Calculated properties

YbClF in #129 by DD-RSH-CAM with spin-orbit coupling -> calculated excess of the least direct gap over the band gap by DD-RSH-CAM 0.00 eV